Q: What does HSE06 give for TlInCl3 (R3) (+1.5% biaxial strain in the (0001) plane)?
A: The calculated band gap is 2.8 eV.

Task: estimate the PBEsol result for TaNb3C2As2 (P3m1).
Answer: calculated band gap 0.0 eV